DFT results

## Hf3AlN2 (space group Immm)
PET-OMAD-S (machine-learned potential) results
min. optical phonon freq. at Γ (imag. as negative): -53.20 1/cm

## 9R-BaGeO3 (space group R-3m)
SevenNet-0 (machine-learned potential) results
min. optical phonon freq. at Γ (imag. as negative): 70.88 1/cm

## orthorhombic ordered K0.25Rb0.75I (space group Cmmm, No. 65)
DFT-PBEsol results
min. optical phonon freq. at Γ (imag. as negative): 23.83 1/cm

## trigonal Pb3SSe2 (space group P-3m1, No. 164), +1.5% equibiaxial strain in (0001)
DFT-r2SCAN results
min. optical phonon freq. at Γ (imag. as negative): -25.55 1/cm

## cubic CoAgAl2 (space group Fm-3m, No. 225)
EAM (force field) results
min. optical phonon freq. at Γ (imag. as negative): 115.1 1/cm

## rhombohedral Ta4Mo (space group R-3m, No. 166)
PET-OMat-S (machine-learned potential) results
min. optical phonon freq. at Γ (imag. as negative): 113.1 1/cm

## rhombohedral ordered Hg0.5Zn0.5S0.5Se0.5 (space group R3m, No. 160)
DFT-PBEsol results
min. optical phonon freq. at Γ (imag. as negative): 34.93 1/cm

## orthorhombic CoNi4 (space group Immm, No. 71)
PET-OMat-S (machine-learned potential) results
min. optical phonon freq. at Γ (imag. as negative): 127.4 1/cm

## TiVO4 (space group Pmc21)
DFT-r2SCAN results
min. optical phonon freq. at Γ (imag. as negative): 68.85 1/cm

## rhombohedral ordered Al0.25Ga0.75Sb0.5As0.5 (space group R3m, No. 160)
MACE-MPA-0 (machine-learned potential) results
min. optical phonon freq. at Γ (imag. as negative): 36.59 1/cm

## hexagonal Zr6RuCd2 (space group P-62m, No. 189)
SevenNet-l3i5 (machine-learned potential) results
min. optical phonon freq. at Γ (imag. as negative): 40.57 1/cm

## LaIn3 (space group Pm-3m), on the lattice of CaIn3
DFT-r2SCAN results
min. optical phonon freq. at Γ (imag. as negative): 78.20 1/cm

## Cr13CoIr2 (space group P4/mmm)
MACE-MPA-0 (machine-learned potential) results
min. optical phonon freq. at Γ (imag. as negative): 78.50 1/cm

## trigonal IrCoCu2Al6 (space group P3m1, No. 156)
MACE-MPA-0 (machine-learned potential) results
min. optical phonon freq. at Γ (imag. as negative): 84.49 1/cm

## tetragonal BaSr3Pd (space group I4mm, No. 107)
DFT-PBEsol results
min. optical phonon freq. at Γ (imag. as negative): 55.23 1/cm

## orthorhombic ZnGaSnAs3 (space group Imm2, No. 44)
DFT-PBEsol results
min. optical phonon freq. at Γ (imag. as negative): 51.36 1/cm

## hexagonal EuCu (space group P63/mmc, No. 194)
DFT-PBEsol results
min. optical phonon freq. at Γ (imag. as negative): 21.26 1/cm

## monoclinic Rb2HfCl4Br2 (space group C2/m, No. 12)
PET-OMat-S (machine-learned potential) results
min. optical phonon freq. at Γ (imag. as negative): 18.17 1/cm

## La2Mo2C3 (space group C2/m)
SevenNet-l3i5 (machine-learned potential) results
min. optical phonon freq. at Γ (imag. as negative): 84.57 1/cm

## rhombohedral Fe3In2 (space group R-3m, No. 166)
MACE-MPA-0 (machine-learned potential) results
min. optical phonon freq. at Γ (imag. as negative): 64.60 1/cm

## WRu3CoSi5 (space group P4mm)
DFT-PBEsol results
min. optical phonon freq. at Γ (imag. as negative): 66.12 1/cm

## Cd4MnSe4Te (space group I-4)
PET-OMat-S (machine-learned potential) results
min. optical phonon freq. at Γ (imag. as negative): 41.54 1/cm

## Sc3HfAg4 (space group P4/mmm)
MACE-MPA-0 (machine-learned potential) results
min. optical phonon freq. at Γ (imag. as negative): 53.46 1/cm

## cubic IrGe (space group P213, No. 198)
MACE-MPA-0 (machine-learned potential) results
min. optical phonon freq. at Γ (imag. as negative): 64.36 1/cm